{"formula": "TaCsI6", "sg": "C2/m, monoclinic", "xc": "GGA-PBEsol", "remark": "doubtful", "mean high-frequency relative permittivity": 6.050, "long-wavelength index of refraction (isotropic average)": 2.460}
{"formula": "kesterite Cu2ZnGeS4", "sg": "I-4", "case": "-1% uniaxial strain along [110]", "xc": "HSE06 hybrid DFT", "calculated E_gap [eV]": 2.0, "expt.": "unstrained Cu2ZnGeS4 (kesterite, I-4): optical gap = 1.85 eV (powder, 298 K, direct-transition Tauc plot, synthesized with 5% sulfur excess, diffuse reflectance)"}
{"formula": "Ge3SnSe2Te2", "sg": "P4mm, tetragonal", "xc": "GGA-PBEsol", "formation energy per atom [eV per atom]": -0.2}
{"formula": "AlFe2Hf", "sg": "Fm-3m, cubic", "xc": "GGA-PBEsol", "magnetization M [μB per atom]": 0.2}
{"formula": "ordered V3Sn0.5Si0.5", "sg": "Pm-3, cubic", "xc": "GGA-PBEsol", "bulk modulus [GPa]": 190}
{"formula": "PbPt2Sc", "sg": "Cmcm, orthorhombic", "xc": "GGA-PBEsol", "softest optical mode frequency at q = 0 (negative if unstable) [cm⁻¹]": 52.01}
{"formula": "LaFeSn2", "sg": "Cmcm", "xc": "MS-PBEl", "mean density of states in a window of roughly ±0.2 eV centred on E_F [states/eV per atom]": 0.608, "spin polarization P close to the Fermi level [%]": -40.61, "maximum site-projected spin moment [Bohr magnetons]": 2.460}
{"formula": "Fe2CrCSn", "sg": "P4/mmm, tetragonal", "case": "(001) in-plane biaxial strain of +1%", "xc": "rVV10", "volume [Å^3/atom]": 12}
{"formula": "Ga2La", "sg": "P6/mmm, hexagonal", "xc": "SG4", "mean density of states in a window of roughly ±0.2 eV centred on E_F [states/eV per atom]": 0.552, "mean Fermi speed [10⁵ m/s]": 4.595}
{"formula": "Mo2InCsO8", "sg": "P-3m1, trigonal", "xc": "MACE-MPA-0 (machine-learned potential)", "volume [Å^3/atom]": 22}
{"formula": "SnFeSc3", "sg": "Pm-3m, cubic", "xc": "PBEsol+DMFT", "largest lasting magnetic moment of any d shell in the paramagnetic regime [Bohr magnetons]": 0.126, "maximum short-time (τ = 0) d-shell moment [Bohr magnetons]": 1.627, "mass enhancement factor": 1.079}
{"formula": "Na2MgSiS4", "sg": "I-42m", "case": "on the lattice of Na2MgGeS4", "xc": "GGA-PBEsol", "average nearest-neighbor distance [angstrom]": 2.397, "average distance from the Si site to its 4 nearest neighbors [angstrom]": 2.150}